r2SCAN gives a Zn substitutional on Al (Zn_Al) in zinc-blende AlP (F-43m, No. 216) a Q_Bader(Zn), q = -1 of 0.67 e.